Simulation summary

monoclinic MgSb2Se4 [C2/m] / r²SCAN+rVV10 / incompressibility: 20 GPa
monoclinic Pd8ZnP2 [C2/m] / r2SCAN meta-GGA / N(EF): 0.32 per eV per atom
monoclinic EuHfGe2O7 [C2] / r2SCAN meta-GGA / (ρλ)_max (worst transport axis): 378 ×10⁻¹⁶ Ω m² / transport spin polarization: -3 %
rhombohedral CaSb2Te4 [R-3m] / r²SCAN+SOC / energy separation of the spin-split valence bands: 0.00 meV / α (VB spin splitting): 0.00 eV Å / SOC-induced conduction-band spin splitting: 0.00 meV / spin-splitting strength α in the conduction band: 0.00 eV Å
orthorhombic MgAg3Ga2 [Cmmm] / r2SCAN meta-GGA (remark: metallic, and in good metals electrons carry most of the heat) / Pugh's ratio B/G: 3.64 / longitudinal elastic wave velocity (vl): 3.78 km s⁻¹ / transverse sound velocity: 1.69 km s⁻¹ / Debye-averaged speed of sound: 1.91 km s⁻¹ / Debye temperature θD: 220 K / κph,min: 0.60 W/mK
trigonal Ag2Hf(PO4)2 [P-3] / HSE06 hybrid DFT / computed Eg: 4.7 eV
monoclinic K3Ta2MoO9 [C2/m] / r²SCAN+U / Mo NQCC (absolute value): 0.272 MHz / Mo NQR frequency ν_NQR (highest line): 0.077 MHz
monoclinic CuFe2Cl8 [C2/m] / r²SCAN+U+rVV10 / mean atoms-in-molecules (AIM) charge on Cu: 1.04 e / mean atoms-in-molecules (AIM) charge on Fe: 1.60 e / mean atoms-in-molecules (AIM) charge on Cl: -0.53 e
FePt2Cu [Pmmm] / r2SCAN meta-GGA / imaginary part of the dielectric constant due to interband transitions at 0.5 eV: 17 / imaginary part of the dielectric constant due to interband transitions at 0.75 eV: 18 / imaginary part of the dielectric constant due to interband transitions at 1 eV: 22 / imaginary part of the dielectric constant due to interband transitions at 1.25 eV: 28 / imaginary part of the dielectric constant due to interband transitions at 1.5 eV: 30 / imaginary part of the dielectric constant due to interband transitions at 2 eV: 28
C8H2O4Br4 [C2/m] / r²SCAN+rVV10 / conduction-band effective mass: 3.00 m₀
orthorhombic Ta5Ga2As [Fmmm] / r2SCAN meta-GGA / imaginary part of the dielectric constant due to interband transitions at 3 eV: 17 / imaginary part of the dielectric constant due to interband transitions at 5 eV: 11
Mg8B5N10I [Imma] / r2SCAN meta-GGA / mh* (∥ a): 1.1 m₀ / c-axis hole effective mass: 13 m₀ / hole effective mass along the b axis: 22 m₀
monoclinic CsSrRhO3 [C2/m] / r2SCAN meta-GGA / Rh–O nearest-neighbor distance: 1.91 Å / Sr–O nearest-neighbor distance: 2.55 Å / Cs–O nearest-neighbor distance: 2.95 Å
triclinic Cr4RhIr7 [P-1] / r2SCAN meta-GGA / (ρλ)_max (worst transport axis): 15.7 ×10⁻¹⁶ Ω m² / transport spin polarization: -3 %
triclinic C28H14I2N4S12 [P-1] / r²SCAN+rVV10 / net magnetic moment μ: 0.0 μB/atom
monoclinic Mg2HfZr3N6 [C2/m] / r2SCAN meta-GGA / plasma energy ħω_p: 4.81 eV / root-mean-square Fermi velocity: 6.72 ×10⁵ m/s / interconnect figure of merit ρλ: 14.8 ×10⁻¹⁶ Ω m² / minimum unscreened plasma frequency: 4.49 eV / maximum Drude plasma frequency: 5.01 eV / electrical resistivity times electron mean free path (ρ·λ) for transport along the best axis: 14.2 ×10⁻¹⁶ Ω m²
hexagonal Zr5InSi3 [P6_3/mcm] / r2SCAN meta-GGA / incompressibility: 125 GPa
LaAg2In [P63/mmc] / r2SCAN meta-GGA / imaginary part of the dielectric constant due to interband transitions at 0.5 eV: 73 / imaginary part of the dielectric constant due to interband transitions at 0.75 eV: 43 / imaginary part of the dielectric constant due to interband transitions at 1 eV: 30 / imaginary part of the dielectric constant due to interband transitions at 1.25 eV: 17 / imaginary part of the dielectric constant due to interband transitions at 1.5 eV: 15 / imaginary part of the dielectric constant due to interband transitions at 2 eV: 14
Y2NiRh [P21/m] / r2SCAN meta-GGA / shear modulus: 29.8 GPa / Young's modulus: 80.6 GPa / Poisson's ratio ν: 0.35 / ρ_calc: 6.82 g/cc / hydrostatic bulk modulus: 89.3 GPa / universal anisotropy index A^U: 0.76
triclinic C16H16N4O6S2 [P-1] / r²SCAN+rVV10 / average Bader volume of C: 10.5 Å³ / average Bader volume of H: 4.8 Å³ / average Bader volume of O: 17.5 Å³ / average Bader volume of N: 13.7 Å³ / average Bader volume of S: 5.1 Å³
tetragonal HfPdAl2 [P4/mmm] / r2SCAN meta-GGA / reflectance at 450 nm: 49 % / reflectance at 550 nm: 52 % / reflectance at 633 nm: 57 % / reflectance at 650 nm: 58 %
rhombohedral ordered K0.5Na0.5I [R-3m] / r²SCAN shifted to the HSE06 gap+SOC / optical absorption edge at 1 μm⁻¹ (direct transitions only): 4.55 eV / computed onset energy in excess of the band gap Eg: 0.03 eV / optical absorption edge at 10 μm⁻¹ (direct transitions only): 5.64 eV / direct contribution to the absorption coefficient at 589 nm: 0.00 per μm / ideal PCE at 0.5 μm absorber thickness (direct transitions only): 0.0 %
monoclinic Y3Pd4Zn2 [C2/m] / r2SCAN meta-GGA / absorption cross section per particle volume (C_abs/V) for a small sphere immersed in water, 400 to 700 nm: 23 μm²/μm³ / absorption cross section per particle volume (C_abs/V) for a small sphere immersed in water, 700 to 1350 nm: 5.1 μm²/μm³
orthorhombic CaAg2SiTe4 [I222] / r²SCAN+rVV10 / N(EF): 0.031 per eV per atom